DFT results

B3LYP run on anatase (TiO2), (100) plane strained biaxially by +1.6% finished: calculated smallest direct gap = 4.109 eV [experimental value: unstrained TiO2 (anatase, I41/amd): smallest direct gap = 3.5 eV]
GW (G0W0@PBE) run on AlGa3S6 (R3, No. 146) finished: calculated smallest direct gap = 2.218 eV